## bare Cu(111), surface Cu atom (bonded to 9 Cu, and to N of the adsorbate; 0.2 Å above the adsorbate-free surface's top heavy atom) beside intact adsorbed SiH2(NEt2)2, coverage 0.67 per nm²
PBEsol ΔSCF on r2SCAN+rVV10 geometries results
remark: its lab check passed, but had no case like this
E_B(Cu 2p3/2) (E_F = 0, calibrated to one experimental line): 932.56 eV
Cu 2p3/2 relative binding energy (substrate line set to zero): -0.25 eV